compound; case; functional; remark; result
cyclo[CCCHCHCHCH]* → CCHCHCHCHC* on Pt(111); -; RPBE//rev-vdW-DF2; not checked against measurements; energy change of the surface reaction, each species adsorbed on its own -0.07 eV
surface reaction SiH₂I₂* → SiHI₂* + H* over IrSi(011), Si-terminated, axes b < a < c, with a preadsorbed Ir density of 19.1 per nm²; 1.57 nm² cell; RPBE//rev-vdW-DF2; "not checked against measurements; it may split as it lands; the surface itself rearranges; an adsorbed state may be short-lived"; energy change of the surface reaction, each species adsorbed on its own -1.77 eV
amorphous H₁₂Si₁₀₈ (a-Si:H, 10 at.% H); reaction Si-H + HBr → Si-Br + H2 of one molecule with one Si-H bond, lowest found in a search over such bonds; PBE0-D3(BJ) on r2SCAN+rVV10 geometries; "the same calculation in r2SCAN+rVV10 missed its lab check on reaction energies; a learned potential made the glass; some cells of the glass have a lower form"; reaction energy ΔE (from the isolated molecule and bare glass, byproduct released as gas, negative if favorable) -1.07 eV
decomposition of the NH adsorbate to H and N adatoms on mixed Al/Ru-terminated RuAl(110); -; RPBE//rev-vdW-DF2; not checked against measurements; energy change of the surface reaction, each species adsorbed on its own -0.17 eV
the reaction SiH2Cl2* → SiHCl2* + H* on Si-terminated PtSi(011) (axes b < a < c) precovered with 6.3 Cl per nm²; 1.58 nm² cell; optB88-vdW//rev-vdW-DF2; "not checked against measurements; the surface itself rearranges"; energy change of the surface reaction, each species adsorbed on its own 0.20 eV
SiH₂I₂* → SiH₂I* + I* on Si-terminated tetragonal WSi₂(112) with 5.6 I/nm² preadsorbed; 1.24 nm² cell; RPBE//rev-vdW-DF2; "not checked against measurements; the surface itself rearranges; the layer rearranges into a higher form than its reference, and a lower one may exist; an adsorbed state may be short-lived; the layer has a lower arrangement that the search missed; may include a further rebuilding of the surface"; energy change of the surface reaction, each species adsorbed on its own 2.17 eV
reaction Al(CH₃)₃* + Ti(CH₃)Cl₃* → Al(CH₃)₃Cl* + Ti(CH₃)Cl₂* on the Al-terminated Al₃Ti(110) surface; -; optB88-vdW//rev-vdW-DF2; this method puts whole depositions too far uphill; energy change of the surface reaction, each species adsorbed on its own 0.53 eV
low-cristobalite SiO₂(101) carrying 4.9 single (Q³) SiOH groups per 100 Å²; "reaction O-AlMe(OiPr)* + N2H4 → O-Al(OiPr)(NHNH2)* + CH4 (co-reactant's ligand exchange; following O-H* + AlMe2(OiPr) → O-AlMe(OiPr)* + CH4; the grafted Al is bonded to one O and one OH of the surface), 1.63 nm² cell"; rev-vdW-DF2//r2SCAN+rVV10; not checked against measurements; "ΔE_rxn (separated reactants → separated products) -0.63 eV; ΔE from infinitely separated reactants to infinitely separated products for the best of the sites tested -1.12 eV; reaction energy ΔE from non-interacting reactants to adsorbed products, desorption not included -0.79 eV; energy of desorption of the volatile reaction product 0.16 eV"
F-terminated Ge(111) with one F per top-layer Ge atom; "etch step (*Ge)2GeF2 + Br2(g) → (*Ge)GeBrF2 + *GeBr (Br2 breaking the Ge-Ge back bond; once the site has reacted with 1 F2), 1.25 nm² cell"; rev-vdW-DF2//r2SCAN+rVV10; "not checked against measurements; a ligand bridges two atoms, which the equation doesn't show; an adsorbed atom starts beneath the surface; other bonds change too"; energy of reaction, separated reactants to product -1.21 eV
Langmuir–Hinshelwood reaction between HfBr₄* and H* giving HfBr₃* and HBr* on Si-terminated HfSi(210) (axis convention b < c < a); -; optB88-vdW//rev-vdW-DF2; this method puts whole depositions too far uphill; energy change of the surface reaction, each species adsorbed on its own 1.46 eV
reaction Al(CH3CH(CH2)CH3)* → Al* + CH3CH(CH2)CH3* on Al/Cu-terminated θ-CuAl2(101); -; RPBE//rev-vdW-DF2; this method puts whole depositions too far uphill; energy change of the surface reaction, each species adsorbed on its own 0.20 eV
the reaction CH2OH* → HCHO* + H* on Al/Cu-terminated η2-CuAl(001) (axes b < c < a); -; RPBE//rev-vdW-DF2; not checked against measurements; energy change of the surface reaction, each species adsorbed on its own -0.37 eV